Ge(111):H, one H on each top Ge atom, after substituting Br for 4.8 H per nm², removal of one surface atom as GeBr2(g), 1.25 nm² cell by rev-vdW-DF2//r²SCAN+rVV10 (remark: not checked against measurements; an upper bound) -> removal energy at the easiest site found, with any ligands taken from the surface 3.05 eV
wurtzite Al₀.₆₇Sc₀.₃₃N(0001) capacitor with short-circuited Pt(111) electrodes, 8 cation planes thick, ordered alloy with zigzag chains of the rarer cation, fcc Pt strained to fit the film, abrupt single-domain model, polarized from bottom to top, with one added H atom in the top electrode, one per 55 Å², neutral cell, planes counted from the interface that the polarization points away from by r²SCAN+rVV10 (remark: not checked against measurements) -> average cation Bader charge in cation layer 7 2.23 e, average cation Bader charge in cation layer 8 2.19 e
GaN(10-10) fully covered with Ga-NH₂ and N-H groups (one NH₂ per top Ga, one H per top N), C atom (in CH5GaN; bonded to 3 H and Ga) of the adsorbed product of the step N-GaMe2* + NH3 → N-GaMe(NH2)* + CH4 (earlier: GaMe3 binds at N-H and loses Me as CH4), coverage 1.01 per nm² by HSE06 ΔSCF on r²SCAN+rVV10 geometries (remark: its lab check passed, but had no case like this; the product may have lower forms) -> C 1s binding energy (referenced to the vacuum level of the adsorbate-free surface, calibrated to one measured line) 288.22 eV
clean Si(001)-2×1, strained by +1.5% in its plane, reaction SiH2Cl2(g) → SiHCl2* + H* (dissociative adsorption) at the two atoms of one dimer (bare Si and bare Si), 2.44 nm² cell by transition-state theory on HSE06-D3(BJ)//r²SCAN+rVV10 (remark: r2SCAN+rVV10 missed its lab check on barriers) -> log10(k/s⁻¹) from the adsorbed state at 800 °C 10.5, log10(k/s⁻¹) from the adsorbed state at 1000 °C 10.7
Janus H-MoSTe monolayer (Te-Mo-S, S facing up) on a single MoSe₂ layer in AbA CaC registry, sites lettered from the bottom, anions in capitals, strained to a common lattice by LDA (remark: not checked against measurements) -> valence band edge referenced to the upper vacuum level -6.172 eV, conduction band edge Ec relative to the vacuum level on the upper side -5.262 eV
cleavage of the Si–O bond by aqueous OH⁻ in the SiF₃-OSiH₃ cluster model of SiO₂, 4 further explicit waters, etchant at 1 mol/L, associative path by ωB97M-V/SMD//B3LYP-D4 (remark: this method missed its lab check) -> electronic energy change on forming the reactant complex from the isolated reactants -24.9 kJ/mol, electronic energy of the first intermediate (adduct) relative to the separated reactants -157.7 kJ/mol, E_elec of the Si–O bond-forming transition state TS2 relative to the sum of the isolated reactant energies -122.2 kJ/mol, electronic energy of the second intermediate (adduct) relative to the isolated reactants -138.5 kJ/mol, third transition-state electronic energy for 2 hydrogen transfers, referenced to infinitely separated reactants -93.4 kJ/mol, ΔE_elec of the adduct intermediate Int3 vs. separated reactants -99.2 kJ/mol
an extra Rh atom in amorphous SrTiO3, charge 0, mean over cells' lowest sites by r²SCAN+rVV10 on r²SCAN geometries (remark: not checked against measurements; a learned potential made the glass) -> heat of solution relative to bulk Rh 2.45 eV, solution energy relative to a free Rh atom -3.34 eV
substitutional Th at the Σ5(310)[001] symmetric tilt grain boundary in fcc Ir, one Th atom per 0.23 nm² of boundary, pulled along its normal at 0 K with the lateral lattice held, 44-site bicrystal 3.9 Å across at its narrowest with boundaries 14 Å apart, strain counted from the clean bicrystal's length, tension positive by RPBE (remark: not fully relaxed) -> normal stress at 12.75% strain 14.2 GPa, normal stress at 13.5% strain 14.6 GPa, normal stress at 15% strain 14.6 GPa, normal stress at 21% strain 14.1 GPa
gaseous Os(cod)(C7H7F) (C7H7F has SMILES Cc1ccc(F)cc1), from the crystal with space group P21/c, 4 formula units per primitive cell, hypothetical packing copied from the Ru analogue, an ordered model of a disordered crystal by rev-vdW-DF2 -> magnitude of the molecular dipole 2.91 D, lowest harmonic vibrational frequency 41 cm⁻¹, average Os–C bond length 2.212 Å
OH-terminated m-HfO₂(001) (7.6 bridging OH nm⁻²), surface O atom (bonded to 2 Hf, and to Hf of the adsorbate; 0.1 Å below the adsorbate-free surface's top heavy atom; one of 2 alike) beside the adsorbed product of the step O-H* + (O)2Hf(NMe2)2* → (O)3Hf(NMe2)* + HNMe2 (earlier: Hf(NMe2)4 binds at O-H and loses NMe2 as HNMe2, then the grafted group loses NMe2 as HNMe2 to another O-H), coverage 0.95 per nm² by PBEsol ΔSCF on r²SCAN+rVV10 geometries (remark: its lab check passed, but had no case like this; the product may have lower forms) -> O 1s binding energy (referenced to the vacuum level of the adsorbate-free surface, calibrated to one measured line) 535.03 eV, XPS chemical shift of O 1s from the substrate component -0.38 eV
bare θ-TaN(0001), ending in Ta, ordered monolayer of the phosphonic acid C18H39O3P (R-PO(OH)2 → RPO3H* + ½ H2, R = octadecyl), 4.48 molecules per nm², 1 per cell by rev-vdW-DF2 -> number of gauche defects in the chains 0 per cell, average number of bonds to the surface 3 per molecule, mean molecule–substrate oxygen–tantalum bond distance 2.24 Å
C1 Ta1 (space group Fm-3m), free-standing (111) nanofilm (thickness 1.93 nm), 15 atomic layers, both faces Ta-terminated by PBEsol on rescaled r²SCAN geometries -> DOS at EF 0.391 states/(eV atom)
C-type Y₂O₃, O–O defect pair (Oᵢ–Oᵢ), charge -1, spin 1/2, about C1 symmetry, nucleus: O with 1 O at 1.46 Å and 3 Y at 2.21 to 2.39 Å, part of the defect, 5.63 Å from the atom with the most spin by DD-PBE0 on HSE06 geometries (remark: this charge is never the stable one) -> ¹⁷O isotropic hyperfine coupling constant -0.03 MHz, anisotropic ¹⁷O hyperfine coupling constant b (A∥ = a + 2b) -0.15 MHz, eQV_zz/h at the ¹⁷O nucleus -18.4 MHz, Voronoi spin population of the atom 0.000 electrons
4H-SiC (space group P63mc), Ti on Si's site next to interstitial O, 4H polytype, charge -1, spin 1/2, on the quasi-cubic site of Si, about Cs symmetry, nucleus: Ti with 1 O at 1.95 Å and 4 C at 2.03 to 2.08 Å, part of the defect and with the most spin by r²SCAN on HSE06 geometries (remark: transition-metal guests' couplings missed their lab check; this charge is never the stable one; sensitive to the k-mesh; rough, as it's sensitive to the k-mesh; the orbital term is left out, and may be large; in a test radical the isotropic part was over 25% off the all-electron value) -> dipolar hyperfine constant T for ⁴⁷Ti (A∥ = a_iso + 2T) -8.97 MHz
bare bixbyite In2O3(111), surface In atom (bonded to 5 O, and to O of the adsorbate; 1.0 Å below the adsorbate-free surface's top heavy atom; one of 3 alike) beside reacted H2O2 (split into HO2 (on In) and H (on O)), coverage 0.56 per nm² by r²SCAN ΔSCF on r²SCAN+rVV10 geometries (remark: other products may be lower) -> XPS chemical shift of In 3d5/2 from the substrate component 0.22 eV, In 3d5/2 CLS in the initial-state approximation, relative to the substrate peak 0.10 eV, final-state term of ΔEB(In 3d5/2) relative to the substrate peak 0.12 eV
AlN(10-10), with one NH2 on each top Al and one H on each top N, etch step *Al + *NH2 + HCl(g) → *Al-Cl + NH3(g) (HCl turning NH2 into NH3; once the site has reacted with 1 HCl), 0.93 nm² cell by rev-vdW-DF2//r²SCAN+rVV10 (remark: not checked against measurements; other bonds change too) -> ΔE_rxn (separated reactants → separated products, best site found) -0.19 eV